crystal	case	method	remark	result
SiCl⁻ + SiH3O channel of dissociative attachment to SiCl(OSiH3) in the gas phase	-	r2SCAN-D4//ωB97X-D3(BJ)	not checked against measurements	thermodynamic threshold energy at 0 K 3.86 eV
gaseous (1,5-cyclooctadiene)(ethylcyclopentadienyl)iridium (Ir(EtCp)(cod))	C atom (bonded to 3 C and Ir), single molecule in vacuum	HSE06 ΔSCF on r2SCAN+rVV10 geometries	its lab check passed, but lacked some of these elements	vacuum-referenced C 1s core-level binding energy calibrated against one experimental peak 290.28 eV; C 1s CLS relative to C coordinated to 4 H in an isolated CH4 molecule -0.56 eV
MeCHO adsorbed on dried amorphous SiO2, with strained, exposed Si and 1.4 free OH per nm²	coverage 0.69 × 10¹⁴ cm⁻², molecular state	r2SCAN+rVV10	one small patch, and a learned potential made the glass; the surface is metastable, as it has a lower form; at best metastable, as a reacted form is lower in r2SCAN+rVV10	surface deformation energy 0.89 eV; adsorbate contribution to the deformation energy 0.11 eV; interaction energy of adsorbate and substrate frozen in their adsorbed geometries -2.25 eV; nonlocal dispersion contribution to the adsorption energy -0.22 eV
initially bare Si(100), with buckled dimers (p(2×2)), after adsorbing 3.4 HCl per nm²	1.18 nm² cell	r2SCAN+rVV10	this method missed its lab check on level shifts	vacuum potential energy step change from the unmodified surface, relative to the deep-slab potential 0.28 eV